Simulation summary

Formula, Case, Functional, Remark, Shortest Te–Ge interatomic distance [Å], Te–Ge stretching force constant for the nearest Ge atom [eV/Å²], Distance from Te to each of its 2nd to 4th closest Ge neighbours [Å], Bond-stretching force constant between tellurium and each of its 2nd to 4th closest germanium atoms [eV/Å²]
Ge, "substitutional Te impurity, charge +1, 1 unpaired electron", DFT-HSE06, "from a small supercell, whose images affect the defect strongly", 2.70, 4.6, 2.71, 3.6